When MgS3 (space group P-421m) is calculated with SCAN, the me* is 0.41 m_0.
We ran DFT-PBE on Pb₃C₂Ge (space group I4̄m2) and found that its density of states within about 0.2 eV of the Fermi energy is 0.249 states/eV per atom, its modulus of rigidity (Hill average) is 18.42 GPa, its VRH-averaged elastic modulus E is 49.75 GPa, its elastic constant C11 is 83.61 GPa, its elastic constant C12 is 42.95 GPa and its elastic constant C13 is 46.10 GPa.